DFT results

Task: estimate the DD-PBE0+SOC result for rhombohedral CsNbCl6 [#148] (at 2 GPa).
Answer: calculated band gap 4.4 eV

Q: What does DD-RSH-CAM give for cubic Cs2NaScH6 [#225]?
A: The calculated band gap is 5.9 eV.

Task: estimate the HSE06 hybrid DFT result for trigonal FrLi3S2 [#164] (+1% biaxial strain in the (10-10) plane).
Answer: calculated band gap 3.5 eV

Q: What does DFT-LDA give for ZrRu2Sn [Fm-3m] (+1% biaxial strain in the (001) plane, other dimensions held)?
A: The calculated band gap is 0.0 eV.

Q: What does HSE06 hybrid DFT give for orthorhombic SrLaLiSSe2 [#63]?
A: The calculated band gap is 2.6 eV.

Q: What does GW (G0W0 from HSE06) give for patronite VS4 [#15]?
A: The calculated band gap is 2.0 eV.
Experiment gives it a band gap of 1.0 eV (approximate).

Task: estimate the HISS result for tetragonal PdPtAgGa [#139] (+2% biaxial strain in the (001) plane).
Answer: calculated band gap 0.0 eV

Task: estimate the r2SCAN+SOC result for hexagonal TiZr3Nb2N6 [#187].
Answer: calculated band gap 0.0 eV